First-principles data

[HSE06 + SOC] Ge/AlAs0.25P0.4375Sb0.3125 heterojunction, coherently strained to (110)-oriented Ge: valence band offset of Ge with respect to AlAs0.25P0.4375Sb0.3125 = 0.780 eV, theoretical band gap of Ge = 0.716 eV, theoretical band gap of AlAs0.25P0.4375Sb0.3125 = 1.331 eV
[HSE06 + SOC] Mg0.375Cd0.125Zn0.5O/ZnO heterojunction, coherently strained to (10−10)-oriented ZnO (remark: this method failed a lab check: barrier for holes): valence band offset of Mg0.375Cd0.125Zn0.5O with respect to ZnO = -0.366 eV
[a dielectric-dependent hybrid + SOC] LaAl0.25Lu0.75O3/Ba0.5Ca0.5Zr0.25Sn0.75O3 heterojunction, coherently strained to (001)-oriented Ba0.5Ca0.5Zr0.25Sn0.75O3: valence band offset of LaAl0.25Lu0.75O3 with respect to Ba0.5Ca0.5Zr0.25Sn0.75O3 = 1.189 eV, theoretical band gap of LaAl0.25Lu0.75O3 = 6.383 eV, theoretical band gap of Ba0.5Ca0.5Zr0.25Sn0.75O3 = 5.116 eV
[HSE06 + SOC] GaSb/Cd0.625Mg0.375S0.25Se0.1875Te0.5625 on GaSb(110): valence band offset of GaSb with respect to Cd0.625Mg0.375S0.25Se0.1875Te0.5625 = 1.242 eV, theoretical band gap of GaSb = 0.593 eV, theoretical band gap of Cd0.625Mg0.375S0.25Se0.1875Te0.5625 = 1.776 eV